First-principles data

| Formula | Symmetry | Method | Near-Fermi-level density of states (DOS, window half-width ≈ 0.4 eV) [states/eV per atom] |
|---|---|---|---|
| Ca-La-Sn compound Ca$_{3}$La$_{3}$Sn$_{4}$ | Amm2, orthorhombic | r2SCAN+D3(BJ)+SOC | 0.547 |